First-principles data

crystal  symmetry  functional  elastic constant (C11) [GPa]  elastic constant (C12) [GPa]  elastic constant (C13) [GPa]  elastic constant (C22) [GPa]  elastic constant (C23) [GPa]  elastic constant (C33) [GPa]
triclinic C19H25NO8  #1  r²SCAN+rVV10  21.3  7.9  7.9  25.2  9.3  20.3